Computed values

Formula, Theory, Remark, Thermochemical threshold energy at 0 K [eV]
gas-phase dissociative ionization e⁻ + AlMe2(NMe2) → AlMe2 + NMe2⁺ (rearranged) + 2 e⁻, PBE0-D3(BJ)//ωB97X-D3(BJ), not checked against measurements, 9.74
gas-phase ion-pair formation e⁻ + LaH(OEt)2 → LaH(OEt)⁺ + OEt⁻ + e⁻, CCSD(T)//ωB97X-D3(BJ), not checked against measurements, 8.27
gas-phase ion-pair formation e⁻ + NbCl4(OiPr) → NbCl3(OiPr)⁺ + Cl⁻ + e⁻, r2SCAN-D4//ωB97X-D3(BJ), not checked against measurements, 6.50
the gas-phase dissociative electron attachment e⁻ + Ta(vinyl)Cl4 → TaCl4⁻ + C2H3, CCSD(T)//ωB97X-D3(BJ), not checked against measurements; a ground state's spin is unsure, 0.92